Computed values

second intermediate in the aqueous cleavage of the Si-O bond of Si(OSiH3)3-OH (a cluster model of SiO2) by water (helped by H2PO4⁻), 3 further explicit waters, etchant at 1 mol/L, associative path; at this point: adduct by B3LYP-D4/C-PCM => Si–O(leaving group) distance 1.697 Å
uncovered (111) face of aluminum, O atom (bonded to 3 Al of the surface) of reacted Mo(CO)6 (split into C6MoO5 (on Al) and O (on Al)), adsorbed at an areal density of 0.91/nm² by r²SCAN on r²SCAN+rVV10 geometries (remark: other products may be lower) => ground-state q_Bader(O) -1.75 e, Bader atomic charge q(O) in the core-hole final state, hole charge counted -1.06 e, Bader electron gain ΔN of the adsorbate in response to core ionization (overestimates the transferred charge) 0.37